{"formula": "Si: the Si(001) surface with 6 F added, structure 00ea5f", "xc": "PBEsol", "E − E_start [eV]": -0.33}